DFT results

- initially bare Si(100), with buckled dimers (p(2×2)), then modified (added HF: 3.4 per nm²), recoil ejection of SiF from the surface, kick along the outward normal to the group SiF as a whole, which has 3 Si-Si bonds to the surface and whose Si lies 1.51 Å below the highest atom, 1.18 nm² cell at 0 K, one trajectory after a recoil of 8.667 eV: r2SCAN molecular dynamics E_kin,⊥(SiF) at t = 100.3 fs 1.07 eV, E_kin,⊥(SiF) at t = 127.3 fs 0.73 eV, E_kin,⊥(SiF) at t = 158.8 fs 0.55 eV